First-principles data

Calculations on the reaction Ir(cod)Cp(g) + 5/4 CH3CH(CH3)OH(g) → Ir(s) + 13/8 cod(g) + 5/4 CH3C(CH2)OH(g) (cod: 1,5-cyclooctadiene) with RPBE//rev-vdW-DF2 (remark: this method missed its lab check, putting depositions too far uphill) yield a ΔE_elec of reaction of 0.34 eV, a ΔG at 200 °C with each gas at 1 bar of -0.29 eV, a ΔG at 300 °C with each gas at 1 bar of -0.42 eV and a ΔG at 400 °C with each gas at 1 bar of -0.55 eV. With transition-state theory on HSE06-D3(BJ)//r²SCAN+rVV10 with a CCSD(T) cluster correction, we obtain for the reaction SnH4(g) + H* → SnH3* + H2(g) (exchange with a surface group; the two bonds swap partners) at a surface Ge atom on H-covered Ge(111) (in-plane supercell area 1.25 nm²) (remark: not checked against measurements) a log10 of the reaction rate per free site in s⁻¹ from the gas at 1 Torr and 300 °C of -12.2, a log10 of the reaction rate per free site in s⁻¹ from the gas at 1 Torr and 400 °C of -9.8, a log10 of the reaction rate per free site in s⁻¹ from the gas at 1 Torr and 500 °C of -8.1, a log10 of the rate constant in s⁻¹ from the adsorbed state at 300 °C of -4.7, a log10 of the rate constant in s⁻¹ from the adsorbed state at 400 °C of -2.2 and a log10 of the rate constant in s⁻¹ from the adsorbed state at 500 °C of -0.3. Calculations on interstitial O in non-crystalline In-Zn oxide of metal ratio In:Zn = 1:3 (at a site where it rests at charge 0 as a peroxide ion, with O bonded to Zn at 2.08 Å, In at 2.27 Å, and O bonded to Zn at 2.02 Å, Zn at 2.02 Å, Zn at 2.05 Å) with DFT (r2SCAN) (remark: a learned potential made the glass; not checked against measurements, and a related check on crystals missed; the RPA puts such levels lower in energy; one site in one model; includes a lasting rearrangement of the glass) yield an E_CBM - E(0/-2) of 0.44 eV. With r²SCAN+rVV10, we obtain for the 180° domain wall on (010) in polar orthorhombic (Pca21) HfO2 (with the tetragonal pattern kept and the polar layers in register, strained across the polar axis by 0% along a and -3% along b) a mean Hf bond length inside a domain of 2.131 Å, a d_mean(Hf) at the domain wall of 2.149 Å and an average bond distance around Hf in the transition state of domain-wall migration of 2.215 Å. Calculations on an O atom (bonded to 2 Si at 1.62 to 1.67 Å with an angle of 144°; 3.0 Å from the defect's centre; 1.0 Å into the amorphous SiO2 from the Si/SiO2 interface at the channel's upper face) at a Si dangling bond (backed by three Si) (charge 0; spin moment 1 μB; 0.8 Å into the Si from the Si/SiO2 interface at the channel's upper face) in a stack of HfO2/SiO2 on Si(001) (model 2) with HSE06 ΔSCF (remark: atoms' shifts narrowly missed their lab check; one small model of the interface; the mean of any spin-split line) yield an O 1s chemical shift relative to the same atom in the absence of the defect of -0.03 eV. Calculations on the gas-phase dissociation P(OMe)2 → P(OMe) + OCH3 with r²SCAN-D4//ωB97X-D3(BJ) (remark: not checked against measurements) yield a bond dissociation energy at 0 K of 3.38 eV. Calculations on the Σ93 (825)[11-2] symmetric tilt grain boundary in fcc Al with RPBE (remark: the same calculation in r2SCAN missed its lab check) yield a GBE (grain boundary energy) of 0.465 J m⁻². Calculations on the reaction Rh(cod)(Cp)* → Rh(Cp)* + cod* on Rh(111) precovered with 5.7 NH per nm² (1.57 nm² cell, cod: 1,5-cyclooctadiene) with RPBE//rev-vdW-DF2 (remark: DFT didn't follow the whole path; the reactant is unbound in this method, so this means little) yield an E_a from the adsorbed reactant of 2.84 eV.